Relaxed structures from a DFT study of these cases:
- an N dangling bond (backed by two Si and one Ga) with added H near the interface of Si3N4 on the polar faces of Al0.25Ga0.75N
- an N dangling bond (backed by two Si and one Ga) near the interface of Si3N4 on the polar faces of Al0.25Ga0.75N

They can include metastable forms and reference structures, such as a clean host or a free molecule. Learned potentials proposed many of the starting structures, and made any amorphous part.

A periodic cell (Al20Ga55H21N146Si50, charge +1, net moment 1 μB), relaxed in r2SCAN:
292
Lattice="11.4786 0 0 -0.4415 11.4701 0 -0.3003 -0.2072 23.7841" pbc="T T T"
H 7.273 10.322 0.021
N 10.195 1.2 0.479
N 0.04 6.633 0.543
N 9.172 4.407 0.682
N 6.989 1.981 0.787
N 3.833 2.715 0.839
N 0.748 3.522 0.846
N 6.089 5.027 0.768
N 2.125 8.9 0.843
N 10.562 9.683 0.822
N 4.304 11.08 0.779
N 3.1 5.805 0.95
N 8.302 7.373 0.919
N 5.242 8.044 0.911
N 1.636 0.418 0.951
N 7.467 10.424 1.006
Ga 8.74 2.499 1.244
Ga 10.138 7.86 1.331
Al 9.248 10.969 1.313
Ga 6.536 0.279 1.426
Ga 3.36 0.894 1.441
Al 0.404 1.679 1.359
Ga 5.688 3.19 1.401
Ga 10.949 4.874 1.401
Ga 7.835 5.574 1.444
Al 4.763 6.271 1.449
Ga 1.79 7.05 1.374
Al 0.839 10.189 1.415
Ga 2.579 4.097 1.459
Ga 6.985 8.634 1.542
Ga 3.902 9.331 1.498
N 9.226 10.94 3.233
N 0.358 1.756 3.277
N 8.79 2.518 3.255
N 10.965 4.849 3.313
N 10.102 7.846 3.292
N 0.861 10.079 3.329
N 6.527 0.209 3.376
N 3.492 0.956 3.39
N 5.661 3.324 3.362
N 2.577 4.057 3.409
N 7.825 5.551 3.368
N 4.825 6.333 3.374
N 1.736 7.116 3.374
N 3.898 9.324 3.425
N 6.947 8.617 3.452
Ga 1.685 0.448 3.92
Ga 10.096 1.243 3.94
Ga 6.998 2.017 3.93
Ga 9.202 4.29 3.948
Al 3.043 5.832 3.921
Ga 10.546 9.652 3.927
Ga 3.903 2.755 3.99
Ga 0.804 3.521 3.963
Al 6.088 5.061 3.972
Ga -0.033 6.613 3.989
Ga 8.332 7.347 3.974
Al 5.217 8.082 4.015
Al 2.138 8.859 3.996
Ga 7.456 10.437 3.968
Ga 4.345 11.146 4.036
N 1.698 0.464 5.903
N 10.097 1.23 5.896
N 6.989 1.963 5.906
N 3.896 2.751 5.941
N 0.776 3.549 5.922
N 9.254 4.306 5.901
N 6.107 5.049 5.86
N 3 5.848 5.852
N -0.029 6.564 5.943
N 8.335 7.367 5.914
N 5.192 8.136 5.9
N 2.168 8.857 5.903
N 10.535 9.656 5.882
N 7.423 10.461 5.924
N 4.371 11.135 5.997
Al 6.552 0.219 6.53
Ga 0.384 1.744 6.549
Ga 8.765 2.506 6.506
Ga 5.673 3.267 6.527
Ga 2.569 4.057 6.517
Al 10.984 4.808 6.517
Ga 7.875 5.564 6.492
Ga 4.775 6.325 6.515
Al 1.722 7.099 6.488
Ga 10.113 7.878 6.528
Ga 6.979 8.65 6.505
Al 3.895 9.371 6.526
Ga 0.83 10.145 6.542
Ga 9.21 10.919 6.542
Ga 3.457 0.965 6.567
N 6.543 0.226 8.444
N 10.997 4.797 8.416
N 7.829 5.563 8.431
N 1.73 7.103 8.382
N 3.926 9.34 8.428
N 0.417 1.706 8.527
N 8.763 2.511 8.452
N 5.635 3.295 8.492
N 2.613 4.012 8.486
N 4.829 6.323 8.479
N 10.108 7.915 8.473
N 6.947 8.637 8.456
N 0.844 10.191 8.522
N 9.21 10.917 8.5
N 3.43 1 8.563
Ga 9.203 4.324 9.02
Al 6.112 5.044 9.046
Ga -0.037 6.609 9.021
Ga 8.317 7.367 9.012
Al 5.227 8.095 9.031
Al 1.699 0.451 9.142
Ga 10.086 1.239 9.103
Ga 6.989 2.015 9.081
Al 3.908 2.776 9.084
Ga 0.841 3.523 9.125
Ga 3.023 5.823 9.084
Ga 2.152 8.862 9.111
Ga 7.429 10.416 9.095
Ga 4.337 11.13 9.063
Ga 10.556 9.693 9.187
N 9.2 4.329 10.944
N 6.131 5.014 10.944
N -0.013 6.651 10.945
N 8.344 7.394 10.923
N 5.211 8.097 10.919
N 10.072 1.296 11.048
N 3.915 2.772 11.011
N 2.968 5.846 11.035
N 1.679 0.45 11.095
N 7.052 2.013 11.052
N 0.821 3.497 11.133
N 2.183 8.815 11.083
N 7.417 10.433 11.072
N 4.3 11.058 11.068
N 10.559 9.761 11.212
Ga 3.469 0.97 11.484
Ga 10.97 4.879 11.52
Ga 6.505 0.231 11.626
Al 8.803 2.595 11.558
Ga 5.694 3.254 11.641
Ga 7.867 5.632 11.584
Ga 4.785 6.282 11.551
Ga 10.099 7.903 11.602
Ga 6.985 8.604 11.568
Al 3.927 9.255 11.62
Al 0.341 1.718 11.653
Al 1.67 7.075 11.672
Ga 2.594 4.075 11.78
Ga 9.133 11.028 11.767
Ga 0.933 10.101 11.88
H 0.231 1.49 13.23
H 3.742 1.198 13.37
N 8.989 2.943 13.365
N 10.805 5.204 13.447
N 4.999 6.128 13.449
N 6.98 8.273 13.447
N 6.148 0.329 13.502
N 8.081 5.767 13.502
N 1.398 7.151 13.544
N 9.996 7.818 13.494
N 2.971 4.263 13.647
N 4.063 8.709 13.564
N 5.509 3.134 13.72
N 9.01 -0.003 13.785
N 1.578 9.834 13.818
H -0.001 4.537 13.86
Si 9.163 4.569 13.934
H 6.489 3.208 14.015
Si 8.398 7.417 14.007
Si 5.495 7.626 14.045
H 4.24 9.619 14.014
Si -0.211 6.842 14.116
Si 4.57 4.673 14.198
Si 4.977 1.362 14.298
H 0.467 2.635 14.296
Si 2.381 8.337 14.322
H 9.279 10.937 14.342
Si 8.98 1.72 14.531
Si 6.936 11.324 14.58
N 0.579 3.389 14.986
Si 2.193 3.893 15.103
Si 0.881 10.583 15.117
N 7.456 1.442 15.303
N 1.506 0.79 15.385
N 10.659 10.627 15.549
N 3.42 2.652 15.645
N 9.239 4.314 15.597
N 8.464 7.873 15.71
N 4.547 0.374 15.769
N 10.161 1.842 15.773
N 5.686 7.656 15.755
N 6.524 10.189 15.75
N 4.701 4.805 15.931
N -0.377 6.794 15.868
Si 10.657 3.468 16.03
N 2.804 8.035 16.006
Si -0.092 0.779 16.167
Si 2.962 1.137 16.207
H 9.056 5.094 16.215
N 1.961 5.241 16.232
Si 7.029 8.604 16.282
Si 4.546 3.314 16.823
Si 9.801 7.579 16.75
Si 4.367 7.911 16.754
N 1.284 10.012 16.756
Si 5.223 10.839 16.782
H 6.397 2.022 16.891
Si 3.45 5.376 17.047
Si 0.511 5.753 17.005
Si -0.368 10.174 17.168
N 4.234 9.548 17.409
N -0.379 4.207 17.475
Si 2.499 9.144 17.466
N 5.676 2.315 17.558
H 6.814 6.036 17.682
N 2.522 1.369 17.819
N 10.293 8.9 17.806
N -0.142 0.293 17.88
N 9.399 6.42 17.935
N 4.056 6.679 17.949
N 6.835 0.105 18.016
N 3.482 3.967 18.014
N 7.078 8.774 17.994
H 1.919 0.661 18.214
N 0.611 6.742 18.441
H 8.749 2.136 18.509
Si 7.927 5.981 18.643
Si 7.364 10.356 18.736
Si 2.656 2.741 18.817
Si 10.068 3.881 18.91
Si 5.909 1.264 19.007
N 9.654 2.199 18.97
N 8.357 4.418 19.192
Si 10.567 6.507 19.222
N 2.098 8.84 19.198
Si 10.357 0.676 19.293
N 8.969 10.667 19.363
Si 10.101 9.287 19.509
Si 6.497 8.121 19.565
Si 4.274 6.27 19.681
N 4.969 -0.069 19.806
N 1.288 3.028 19.841
Si 1.603 7.259 19.804
N 10.927 4.976 19.935
N 3.809 2.299 19.979
N 5.419 4.892 20.008
N 2.564 5.848 20.128
N 7.495 6.857 20.09
N 4.889 7.917 20.12
N 6.399 2.469 20.217
N 9.897 7.759 20.173
N 6.632 9.749 20.171
Si 7.113 4.036 20.292
N 2.133 0.315 20.374
Si 1.711 10.059 20.443
Si 1.117 4.653 20.484
N -0.036 9.883 20.459
Si 4.896 3.362 20.615
Si 3.768 0.736 20.654
Si 4.775 9.729 20.66
Si 1.12 1.59 20.925
N 10.98 0.929 21.007
H -0.396 10.692 20.981
Si 8.69 7.364 21.323
N 0.704 7.362 21.418
H 0.164 8.227 21.376
N 3.134 9.874 21.532
Si 7.256 10.089 21.773
N 8.362 0.278 22.018
N 7.345 4.314 22.031
N 0.77 4.827 22.194
N 9.542 6.025 22.219
N 8.202 8.741 22.171
N 4.071 0.939 22.331
N 4.509 3.642 22.269
N 5.526 10.143 22.26
H 7.557 0.821 22.357
Si 9.8 1.253 22.384
N 1.664 2.293 22.406
N 10.105 3.032 22.382
H 5.471 6.136 22.389
Si -0.168 6.24 22.509
Si 8.955 4.4 22.691
Si 5.764 4.747 22.799
Si 4.048 10.825 22.814
Si 3.422 2.41 22.903
Si 0.366 3.347 22.907
H 1.901 8.674 23.606
H 10.213 9.454 23.581
H 7.944 7.325 23.692
H 4.971 7.896 23.674

A periodic cell (Al20Ga55H21N146Si50), relaxed in r2SCAN:
292
Lattice="11.4786 0 0 -0.4415 11.4701 0 -0.3003 -0.2072 23.7841" pbc="T T T"
H 7.26 10.318 0.018
N 10.197 1.203 0.473
N 0.042 6.633 0.541
N 9.174 4.411 0.681
N 6.989 1.982 0.78
N 3.832 2.718 0.836
N 0.75 3.524 0.838
N 6.09 5.029 0.77
N 2.125 8.899 0.835
N 10.561 9.682 0.814
N 4.303 11.082 0.778
N 1.635 0.418 0.94
N 3.101 5.807 0.942
N 8.302 7.372 0.917
N 5.242 8.043 0.906
N 7.465 10.424 1.002
Ga 8.74 2.5 1.24
Ga 10.139 7.859 1.327
Al 9.247 10.969 1.306
Ga 6.535 0.281 1.423
Ga 3.358 0.896 1.435
Al 0.404 1.68 1.352
Ga 5.688 3.19 1.397
Ga 10.951 4.874 1.399
Ga 7.835 5.574 1.446
Al 4.763 6.271 1.449
Ga 1.792 7.05 1.372
Al 0.838 10.189 1.406
Ga 2.578 4.1 1.456
Ga 6.985 8.633 1.539
Ga 3.9 9.332 1.491
N 8.788 2.515 3.249
N 9.225 10.937 3.224
N 0.356 1.755 3.267
N 10.963 4.846 3.31
N 10.1 7.841 3.287
N 0.859 10.075 3.317
N 6.525 0.206 3.369
N 3.489 0.954 3.381
N 5.66 3.321 3.355
N 2.574 4.056 3.402
N 7.823 5.547 3.368
N 4.822 6.328 3.37
N 1.734 7.111 3.368
N 6.946 8.612 3.447
N 3.895 9.319 3.416
Ga 1.681 0.444 3.915
Ga 10.094 1.241 3.936
Ga 6.995 2.013 3.93
Ga 9.2 4.286 3.949
Al 3.04 5.828 3.924
Ga 10.544 9.648 3.923
Ga 3.9 2.753 3.986
Ga 0.803 3.518 3.962
Al 6.085 5.055 3.973
Ga -0.035 6.609 3.988
Ga 8.33 7.342 3.974
Al 5.214 8.077 4.011
Al 2.135 8.855 3.991
Ga 7.454 10.434 3.965
Ga 4.342 11.143 4.03
N 2.997 5.841 5.849
N 1.69 0.457 5.886
N 10.092 1.224 5.887
N 6.984 1.955 5.9
N 3.892 2.748 5.928
N 0.772 3.543 5.915
N 9.249 4.298 5.899
N 6.103 5.039 5.858
N -0.033 6.556 5.939
N 8.332 7.357 5.91
N 5.189 8.126 5.891
N 2.162 8.848 5.892
N 10.531 9.648 5.873
N 7.419 10.453 5.916
N 4.367 11.126 5.981
Al 6.545 0.21 6.528
Ga 0.38 1.737 6.549
Ga 8.758 2.497 6.509
Ga 5.665 3.256 6.534
Ga 2.566 4.048 6.522
Al 10.979 4.8 6.52
Ga 7.87 5.554 6.497
Ga 4.772 6.316 6.518
Al 1.718 7.092 6.49
Ga 10.11 7.87 6.529
Ga 6.974 8.641 6.503
Al 3.89 9.362 6.521
Ga 0.827 10.139 6.539
Ga 9.208 10.913 6.538
Ga 3.45 0.96 6.559
N 6.535 0.211 8.431
N 10.988 4.787 8.415
N 7.821 5.548 8.432
N 1.723 7.091 8.379
N 6.942 8.622 8.447
N 3.919 9.323 8.411
N 3.417 0.994 8.521
N 0.41 1.7 8.515
N 8.755 2.499 8.45
N 5.626 3.277 8.493
N 2.607 4.002 8.483
N 4.826 6.309 8.478
N 10.102 7.904 8.47
N 0.839 10.18 8.507
N 9.208 10.91 8.489
Ga 9.196 4.308 9.028
Ga -0.042 6.598 9.026
Ga 8.311 7.354 9.014
Al 5.22 8.085 9.029
Al 1.704 0.444 9.145
Ga 10.084 1.231 9.104
Ga 6.98 1.992 9.089
Al 3.891 2.749 9.105
Ga 0.837 3.513 9.129
Al 6.103 5.024 9.054
Ga 3.018 5.811 9.089
Ga 2.149 8.853 9.108
Ga 7.425 10.405 9.084
Ga 4.309 11.129 9.063
Ga 10.555 9.686 9.184
N 9.19 4.311 10.95
N -0.019 6.638 10.949
N 8.338 7.374 10.923
N 5.209 8.08 10.917
N 1.653 0.434 11.05
N 10.066 1.29 11.047
N 3.893 2.754 11.004
N 6.124 4.988 10.952
N 2.964 5.842 11.038
N 7.426 10.409 11.046
N 4.265 11.043 11.004
N 7.047 1.972 11.06
N 0.813 3.492 11.131
N 2.176 8.803 11.077
N 10.551 9.744 11.202
Ga 10.961 4.863 11.53
Ga 6.462 0.166 11.6
Al 0.349 1.697 11.643
Al 8.791 2.576 11.58
Ga 5.683 3.208 11.627
Ga 7.857 5.615 11.588
Ga 4.783 6.267 11.556
Ga 10.094 7.894 11.601
Ga 6.983 8.594 11.561
Al 3.925 9.263 11.603
Ga 3.433 0.938 11.68
Al 1.665 7.069 11.677
Ga 2.595 4.063 11.779
Ga 9.132 11.02 11.75
Ga 0.933 10.112 11.859
H 3.461 1 13.247
H 0.25 1.497 13.224
N 6.124 0.035 13.441
N 8.977 2.94 13.38
H 4.305 2.686 13.491
N 10.784 5.207 13.454
N 8.072 5.777 13.5
N 5.023 6.116 13.457
N 1.393 7.151 13.549
N 9.993 7.825 13.497
N 6.984 8.295 13.452
N 4.058 8.696 13.555
N 5.279 2.968 13.685
N 2.936 4.324 13.668
N 9.05 -0.007 13.799
N 1.566 9.828 13.815
H -0.025 4.539 13.871
Si 9.134 4.562 13.938
H 4.256 9.632 13.949
Si 8.397 7.419 14.008
Si 5.496 7.633 14.045
Si -0.217 6.843 14.116
Si 4.552 4.693 14.239
H 0.449 2.662 14.297
Si 2.379 8.346 14.317
H 9.353 10.972 14.351
Si 5.719 1.364 14.502
Si 6.993 11.172 14.488
Si 8.878 1.725 14.56
N 0.549 3.404 15.003
Si 2.162 3.922 15.131
Si 0.901 10.608 15.111
N 7.322 1.387 15.178
N 1.54 0.808 15.384
N 10.677 10.659 15.537
N 9.2 4.319 15.606
N 3.346 2.765 15.73
N 8.466 7.86 15.717
N 4.692 0.5 15.777
N 10.117 1.841 15.776
N 5.691 7.665 15.757
N 6.604 10.183 15.798
N -0.383 6.799 15.871
Si 10.618 3.467 16.031
N 4.718 4.851 15.96
N 2.811 8.051 16.007
Si -0.082 0.816 16.147
Si 3.038 1.193 16.144
H 9.027 5.11 16.211
N 1.95 5.271 16.259
Si 7.041 8.592 16.303
Si 4.373 7.939 16.749
Si 4.537 3.358 16.85
Si 9.806 7.59 16.753
N 1.286 10.023 16.753
Si 5.277 10.877 16.782
H 6.447 2.107 16.953
Si 0.497 5.764 17.012
Si 3.441 5.408 17.069
Si -0.364 10.203 17.156
N 4.247 9.588 17.382
N 11.075 4.219 17.473
Si 2.511 9.171 17.456
N 5.703 2.391 17.595
H 6.812 6.051 17.698
N 2.615 1.353 17.797
N 10.299 8.923 17.797
N -0.136 0.32 17.87
N 9.4 6.441 17.948
N 6.857 0.132 18.039
N 4.058 6.716 17.959
N 7.085 8.773 18.016
N 3.494 4.018 18.067
H 2.075 0.607 18.209
N 0.605 6.756 18.449
H 8.758 2.141 18.49
Si 7.929 5.997 18.654
Si 7.374 10.368 18.741
Si 2.673 2.738 18.798
Si 10.063 3.892 18.911
Si 5.919 1.287 19.018
N 9.646 2.211 18.981
N 8.356 4.433 19.201
Si 10.568 6.518 19.232
N 2.112 8.856 19.194
Si 10.366 0.69 19.28
N 8.981 10.677 19.365
Si 10.112 9.302 19.501
Si 6.504 8.132 19.58
Si 4.276 6.287 19.683
N 4.98 -0.054 19.816
N 1.296 3.032 19.824
Si 1.606 7.276 19.8
N 10.93 4.983 19.938
N 3.809 2.312 19.99
N 5.426 4.912 20.026
N 2.566 5.868 20.134
N 7.5 6.868 20.108
N 4.896 7.932 20.134
N 6.4 2.485 20.241
N 9.902 7.778 20.178
N 6.642 9.762 20.179
Si 7.112 4.052 20.3
N 2.143 0.325 20.369
Si 1.72 10.07 20.439
Si 1.126 4.659 20.472
N -0.025 9.894 20.457
Si 4.894 3.38 20.618
Si 3.775 0.75 20.657
Si 4.784 9.744 20.663
Si 1.127 1.602 20.911
N 10.988 0.941 21.001
H -0.386 10.707 20.973
Si 8.696 7.38 21.328
N 0.707 7.375 21.422
H 0.165 8.239 21.381
N 3.139 9.884 21.535
Si 7.263 10.101 21.777
N 8.367 0.291 22.015
N 7.348 4.33 22.04
N 0.776 4.834 22.187
N 9.548 6.035 22.22
N 8.209 8.754 22.181
N 4.073 0.948 22.336
N 4.507 3.656 22.274
N 5.532 10.155 22.267
H 7.563 0.836 22.35
Si 9.807 1.263 22.375
N 1.668 2.302 22.398
N 10.108 3.042 22.379
H 5.473 6.149 22.4
Si -0.161 6.247 22.505
Si 8.958 4.411 22.692
Si 5.765 4.758 22.801
Si 4.05 10.833 22.814
Si 3.422 2.419 22.9
Si 0.37 3.355 22.899
H 1.9 8.671 23.598
H 10.207 9.45 23.574
H 7.943 7.322 23.69
H 4.971 7.893 23.67

A periodic cell (Al20Ga55H21N146Si50, charge +2), relaxed in r2SCAN:
292
Lattice="11.4786 0 0 -0.4415 11.4701 0 -0.3003 -0.2072 23.7841" pbc="T T T"
H 7.269 10.319 0.017
N 10.197 1.2 0.474
N 0.038 6.634 0.54
N 9.172 4.407 0.679
N 6.989 1.981 0.785
N 3.833 2.715 0.836
N 0.746 3.523 0.844
N 6.088 5.027 0.764
N 2.126 8.901 0.837
N 10.562 9.684 0.816
N 4.303 11.081 0.777
N 8.301 7.372 0.916
N 5.242 8.044 0.905
N 1.638 0.423 0.966
N 3.094 5.804 0.97
N 7.466 10.423 1.002
Ga 8.74 2.5 1.247
Ga 10.133 7.862 1.333
Al 9.246 10.968 1.313
Ga 6.538 0.277 1.429
Ga 3.373 0.896 1.448
Al 0.393 1.687 1.362
Ga 5.689 3.192 1.403
Ga 10.945 4.875 1.404
Ga 7.836 5.575 1.446
Al 4.776 6.275 1.45
Ga 1.777 7.06 1.381
Al 0.836 10.181 1.415
Ga 2.572 4.082 1.464
Ga 6.986 8.634 1.543
Ga 3.903 9.332 1.498
N 9.226 10.939 3.229
N 0.36 1.754 3.274
N 8.79 2.517 3.252
N 10.964 4.848 3.312
N 10.103 7.846 3.29
N 0.862 10.081 3.323
N 6.527 0.209 3.374
N 3.49 0.956 3.389
N 5.662 3.322 3.359
N 2.578 4.06 3.406
N 7.824 5.55 3.366
N 4.821 6.331 3.368
N 1.737 7.115 3.369
N 3.898 9.325 3.422
N 6.947 8.615 3.45
Ga 1.685 0.447 3.93
Ga 10.095 1.241 3.942
Ga 6.999 2.015 3.935
Al 3.043 5.832 3.932
Ga 10.544 9.652 3.929
Ga 3.905 2.756 3.994
Ga 0.802 3.522 3.967
Ga 9.2 4.29 3.951
Al 6.088 5.059 3.973
Ga -0.036 6.612 3.991
Ga 8.331 7.346 3.976
Al 5.217 8.083 4.016
Al 2.14 8.861 3.998
Ga 7.456 10.435 3.97
Ga 4.346 11.145 4.039
N 1.698 0.463 5.904
N 10.098 1.229 5.894
N 6.99 1.962 5.906
N 3.896 2.751 5.939
N 0.777 3.548 5.92
N 9.254 4.305 5.9
N 6.106 5.048 5.858
N 3 5.847 5.853
N -0.028 6.563 5.941
N 8.336 7.365 5.912
N 5.192 8.133 5.897
N 2.167 8.856 5.9
N 10.536 9.655 5.88
N 7.423 10.459 5.923
N 4.371 11.134 5.995
Al 6.553 0.217 6.532
Ga 8.766 2.505 6.509
Ga 5.674 3.266 6.529
Ga 2.569 4.056 6.522
Al 10.984 4.807 6.519
Ga 7.875 5.563 6.494
Ga 4.776 6.324 6.519
Al 1.722 7.099 6.492
Ga 10.113 7.877 6.529
Ga 6.979 8.648 6.506
Al 3.895 9.368 6.527
Ga 0.83 10.143 6.546
Ga 9.211 10.918 6.542
Ga 3.457 0.964 6.569
Ga 0.383 1.743 6.553
N 6.544 0.223 8.444
N 10.997 4.795 8.417
N 7.83 5.56 8.432
N 1.73 7.101 8.383
N 3.926 9.337 8.427
N 0.417 1.705 8.528
N 8.764 2.509 8.453
N 5.635 3.293 8.492
N 2.613 4.011 8.488
N 4.83 6.321 8.48
N 10.108 7.914 8.473
N 6.948 8.634 8.454
N 0.844 10.19 8.523
N 9.212 10.917 8.498
N 3.43 0.999 8.562
Ga 9.204 4.321 9.022
Al 6.113 5.042 9.047
Ga -0.037 6.608 9.022
Ga 8.318 7.364 9.012
Al 5.228 8.092 9.031
Al 1.699 0.45 9.143
Ga 10.087 1.238 9.106
Ga 6.99 2.012 9.081
Al 3.908 2.775 9.086
Ga 0.841 3.522 9.127
Ga 3.023 5.822 9.085
Ga 2.152 8.86 9.111
Ga 7.432 10.412 9.091
Ga 4.336 11.127 9.058
Ga 10.556 9.692 9.187
N 9.2 4.324 10.947
N 6.132 5.011 10.945
N -0.013 6.649 10.946
N 8.345 7.39 10.924
N 5.212 8.093 10.92
N 3.915 2.77 11.014
N 2.969 5.844 11.038
N 1.68 0.45 11.097
N 10.073 1.296 11.052
N 7.053 2.007 11.054
N 0.822 3.497 11.134
N 2.183 8.812 11.084
N 7.422 10.426 11.066
N 4.296 11.053 11.061
N 10.559 9.759 11.213
Ga 3.469 0.968 11.488
Ga 10.969 4.876 11.519
Ga 4.788 6.279 11.548
Ga 6.506 0.219 11.606
Al 8.804 2.591 11.565
Ga 5.696 3.25 11.637
Ga 7.869 5.629 11.582
Ga 10.1 7.903 11.599
Ga 6.986 8.602 11.566
Al 3.926 9.252 11.616
Al 0.343 1.718 11.655
Al 1.67 7.072 11.67
Ga 2.594 4.073 11.778
Ga 9.133 11.028 11.769
Ga 0.932 10.1 11.874
H 0.238 1.499 13.233
H 3.762 1.204 13.379
N 8.985 2.943 13.374
N 10.802 5.205 13.449
N 6.979 8.272 13.448
N 6.138 0.279 13.478
N 8.08 5.768 13.502
N 5.004 6.119 13.45
N 1.399 7.146 13.546
N 9.995 7.817 13.495
N 4.062 8.701 13.564
N 5.517 3.125 13.726
N 2.972 4.268 13.653
N 9.009 -0.002 13.785
N 1.577 9.83 13.818
H -0.004 4.537 13.859
Si 9.16 4.568 13.936
H 6.497 3.202 14.018
Si 8.397 7.417 14.005
Si 5.496 7.622 14.043
H 4.243 9.614 14.007
Si -0.211 6.841 14.115
Si 4.578 4.665 14.202
Si 5.016 1.349 14.289
H 0.46 2.644 14.294
Si 2.381 8.335 14.316
H 9.277 10.938 14.339
Si 8.949 1.721 14.549
Si 6.938 11.324 14.573
N 0.574 3.392 14.991
Si 2.19 3.894 15.109
Si 0.879 10.583 15.114
N 7.427 1.429 15.285
N 1.505 0.791 15.381
N 10.658 10.629 15.549
N 9.233 4.32 15.601
N 3.404 2.669 15.659
N 8.465 7.873 15.711
N 6.519 10.185 15.744
N 4.552 0.385 15.764
N 10.156 1.847 15.775
N 5.688 7.654 15.755
N 4.709 4.808 15.935
N -0.374 6.796 15.871
Si 10.65 3.472 16.032
N 2.806 8.033 16.008
Si -0.095 0.783 16.161
Si 2.962 1.144 16.197
H 9.05 5.103 16.214
N 1.964 5.244 16.241
Si 7.029 8.604 16.277
Si 9.803 7.582 16.748
Si 4.546 3.316 16.823
Si 4.37 7.912 16.754
N 1.282 10.011 16.754
Si 5.224 10.846 16.771
H 6.401 2.022 16.887
Si 3.457 5.379 17.049
Si 0.509 5.754 17.005
Si -0.369 10.178 17.165
N 4.23 9.553 17.4
N -0.381 4.212 17.478
Si 2.497 9.146 17.463
N 5.676 2.312 17.555
H 6.815 6.037 17.683
N 2.526 1.366 17.816
N 10.296 8.901 17.808
N -0.142 0.295 17.878
N 9.403 6.428 17.941
N 6.835 0.106 18.014
N 3.488 3.973 18.023
N 4.059 6.684 17.953
N 7.077 8.777 17.992
H 1.913 0.662 18.203
N 0.614 6.741 18.446
H 8.768 2.136 18.47
Si 7.931 5.982 18.642
Si 7.366 10.358 18.733
Si 2.658 2.738 18.813
Si 10.07 3.881 18.911
Si 5.908 1.266 19.003
N 9.652 2.201 18.971
N 8.362 4.423 19.196
Si 10.571 6.509 19.225
N 2.102 8.84 19.197
Si 10.358 0.679 19.289
N 8.969 10.669 19.363
Si 10.101 9.295 19.503
Si 6.5 8.127 19.56
Si 4.279 6.271 19.68
N 4.973 -0.072 19.805
N 1.296 3.029 19.845
Si 1.608 7.26 19.802
N 10.936 4.978 19.937
N 3.815 2.296 19.972
N 5.425 4.896 20.007
N 2.569 5.851 20.134
N 7.504 6.866 20.09
N 4.895 7.918 20.119
N 6.399 2.472 20.211
N 9.896 7.764 20.177
N 6.635 9.752 20.17
Si 7.118 4.035 20.292
N 2.134 0.314 20.372
Si 1.712 10.059 20.442
Si 1.13 4.654 20.487
N -0.036 9.88 20.462
Si 4.896 3.365 20.61
Si 3.768 0.735 20.65
Si 4.779 9.728 20.661
Si 1.119 1.588 20.923
N 10.98 0.929 21.005
H -0.397 10.69 20.984
Si 8.688 7.366 21.331
N 0.694 7.36 21.41
H 0.166 8.233 21.377
N 3.134 9.873 21.531
Si 7.257 10.095 21.772
N 8.36 0.283 22.016
N 7.346 4.314 22.029
N 0.775 4.828 22.196
N 9.544 6.023 22.216
N 8.202 8.744 22.172
N 4.071 0.939 22.327
N 4.507 3.642 22.265
N 5.527 10.144 22.259
H 7.558 0.823 22.362
Si 9.8 1.254 22.383
N 1.662 2.286 22.409
N 10.108 3.034 22.377
H 5.47 6.135 22.385
Si -0.169 6.239 22.511
Si 8.954 4.399 22.691
Si 5.765 4.747 22.797
Si 4.05 10.825 22.814
Si 3.423 2.408 22.901
Si 0.365 3.347 22.906
H 1.903 8.673 23.599
H 10.211 9.452 23.575
H 7.94 7.323 23.69
H 4.973 7.9 23.668
